First-principles data

Q: What does sX-LDA give for InS (P6_3/mmc, hexagonal)?
A: The lowest optical phonon frequency at Γ (imaginary shown as negative) is 15.29 cm-1.

Task: estimate the MACE-MPA-0 (machine-learned potential) result for stannite SnHgCu2S4 (uniaxial strain ∥ [100]: -2.4%, transverse dimensions constant).
Answer: lowest optical phonon frequency at Γ (imaginary shown as negative) 42.27 cm-1

Task: estimate the r2SCAN meta-GGA result for ordered TiPdGe0.5Si0.5 (R3m, rhombohedral) (biaxially strained by +2.4% in the (0001) plane, cell otherwise fixed).
Answer: lowest optical phonon frequency at Γ (imaginary shown as negative) 61.00 cm-1

Task: estimate the GGA-PBEsol result for NiCoAg10 (I4/mmm, tetragonal).
Answer: lowest optical phonon frequency at Γ (imaginary shown as negative) 63.68 cm-1

Task: estimate the GGA-PBEsol result for TiNi (P2_1/m, monoclinic) (remark: doubtful: it relaxed to a cell whose proportions differ from the given one's by over 8%).
Answer: lowest optical phonon frequency at Γ (imaginary shown as negative) 155.4 cm-1

Q: What does MACE-MPA-0 (machine-learned potential) give for Au2Ba (P6/mmm, hexagonal)?
A: The lowest optical phonon frequency at Γ (imaginary shown as negative) is 48.28 cm-1.

Task: estimate the HSE06 hybrid DFT result for Sc2MgCAs (P4/mmm, tetragonal) (keeping the MgSc2CSb lattice).
Answer: lowest optical phonon frequency at Γ (imaginary shown as negative) 86.64 cm-1

Task: estimate the GGA-PBEsol result for TiSi3C4 (Pmm2) (-0.5% biaxial strain in the (001) plane).
Answer: lowest optical phonon frequency at Γ (imaginary shown as negative) 185.3 cm-1, average electronic part of the relative permittivity 10.25 and mean long-wavelength refractive index 3.202